{"formula": "single interstitial Cu atom in a-GeO2", "case": "total charge +1, sample mean over the set of cells", "xc": "PBEsol on r2SCAN geometries", "remark": "not checked against measurements; a learned potential made the glass", "Em for migration 10 Å away from the lowest-energy site [eV]": 0.75}
{"formula": "interstitial Cu in PSG, P/Si = 0.125", "case": "total charge 0, sample mean over the set of cells", "xc": "r2SCAN+rVV10 on r2SCAN geometries", "remark": "not checked against measurements; the glass is a bond-switching model", "Em for migration 10 Å away from the lowest-energy site [eV]": 1.24}
{"formula": "single interstitial Mg atom in a-Al2SiO5", "case": "total charge +2, sample mean over the set of cells", "xc": "DD-PBE0 on r2SCAN geometries", "remark": "not checked against measurements; a learned potential made the glass; a lower path may be missing", "Em for migration 10 Å away from the lowest-energy site [eV]": 2.15}
{"formula": "added Na atom in borophosphosilicate glass, 3 B + 2 P per 14 Si", "case": "total charge +1, sample mean over the set of cells", "xc": "r2SCAN", "remark": "not checked against measurements; the glass is a bond-switching model", "Em for migration 10 Å away from the lowest-energy site [eV]": 1.26}
{"formula": "a-SiO2 (low density) containing one interstitial Al atom", "case": "total charge +1, sample mean over the set of cells", "xc": "r2SCAN+rVV10 on r2SCAN geometries", "remark": "not checked against measurements; the glass is a bond-switching model; an electronic state is unsure", "Em for migration 10 Å away from the lowest-energy site [eV]": 2.44}
{"formula": "interstitial Sr in a-SiCN:H with 39 at.% H", "case": "total charge 0, sample mean over the set of cells", "xc": "PBEsol on r2SCAN geometries", "remark": "not checked against measurements; the glass is a bond-switching model; a lower path may be missing", "Em for migration 10 Å away from the lowest-energy site [eV]": 2.55}
{"formula": "single interstitial K atom in a-MgAl2O4", "case": "total charge +1, sample mean over the set of cells", "xc": "HSE06 on r2SCAN geometries", "remark": "not checked against measurements; a learned potential made the glass; a lower path may be missing", "Em for migration 10 Å away from the lowest-energy site [eV]": 3.56}
{"formula": "an extra Ru atom in amorphous Zr2Al2O7", "case": "charge +2, mean over cells", "xc": "PBEsol on r2SCAN geometries", "remark": "not checked against measurements; a learned potential made the glass; a lower path may be missing", "Em for migration 10 Å away from the lowest-energy site [eV]": 3.43}
{"formula": "interstitial Ga in a-SiCN:H with 39 at.% H", "case": "total charge 0, sample mean over the set of cells", "xc": "r2SCAN", "remark": "not checked against measurements; the glass is a bond-switching model; a lower path may be missing; charge or spin leaves the guest in some cells", "Em for migration 10 Å away from the lowest-energy site [eV]": 1.76}
{"formula": "an extra Ru atom in amorphous SiBCN with 8% H", "case": "charge 0, mean over cells", "xc": "HSE06 on r2SCAN geometries", "remark": "not checked against measurements; the glass is a bond-switching model; the guest binds to a flaw of the glass in some cells; a saddle is unconfirmed; may be too low, as a lower state was found; an electronic state is unsure", "Em for migration 10 Å away from the lowest-energy site [eV]": 4.02}
{"formula": "an extra Mo atom in hydrogenated amorphous silicon carbonitride (SiCN:H) with 39% H", "case": "charge +1, mean over cells", "xc": "HSE06 on r2SCAN geometries", "remark": "not checked against measurements; the glass is a bond-switching model; an electronic state is unsure; a saddle is unconfirmed; a lower path may be missing", "Em for migration 10 Å away from the lowest-energy site [eV]": 2.78}
{"formula": "an extra K atom in amorphous Al2O3", "case": "charge +1, mean over cells", "xc": "DD-PBE0 on r2SCAN geometries", "remark": "not checked against measurements; a learned potential made the glass; a lower path may be missing", "Em for migration 10 Å away from the lowest-energy site [eV]": 4.05}
{"formula": "extra Ca atom in amorphous fluorosilicate glass (SiOF) with 7% F", "case": "total charge +2, sample mean over the set of cells", "xc": "PBEsol on r2SCAN geometries", "remark": "not checked against measurements; the glass is a bond-switching model", "Em for migration 10 Å away from the lowest-energy site [eV]": 0.89}
{"formula": "single interstitial Mo atom in a-Nb2O5", "case": "total charge +6, sample mean over the set of cells", "xc": "PBEsol on r2SCAN geometries", "remark": "not checked against measurements; a learned potential made the glass; a saddle is unconfirmed; a lower path may be missing", "Em for migration 10 Å away from the lowest-energy site [eV]": 3.99}
{"formula": "Rb_i in a-SiN:H ([H] = 20 at.%)", "case": "total charge +1, sample mean over the set of cells", "xc": "r2SCAN+rVV10 on r2SCAN geometries", "remark": "not checked against measurements; the glass is a bond-switching model; the guest binds to a flaw of the glass in some cells; a lower path may be missing", "Em for migration 10 Å away from the lowest-energy site [eV]": 2.69}
{"formula": "extra aluminum atom in amorphous hydrogenated silicon carbide (a-SiC:H) with H content of 42%", "case": "total charge 0, sample mean over the set of cells", "xc": "PBEsol on r2SCAN geometries", "remark": "not checked against measurements; the glass is a bond-switching model", "Em for migration 10 Å away from the lowest-energy site [eV]": 2.59}